Calculated properties

chalcopyrite ZnSiAs2 in I-42d, Cr on Zn's site by r2SCAN with HSE06 band edges => number of unpaired electrons (q = +1) 3, number of unpaired electrons (q = 0) 4, number of unpaired electrons (q = -1) 5
M'-TaYO4, substitutional N on the O site (N_O), site 4g at 0.27 0.44 0.99 by r2SCAN with HSE06 band edges (remark: further charges may be stable) => number of unpaired electrons (q = +3) 0.00, number of unpaired electrons (q = +2) 1, number of unpaired electrons (q = +1) 0.00, number of unpaired electrons (q = 0) 1, number of unpaired electrons (q = -1) 0.00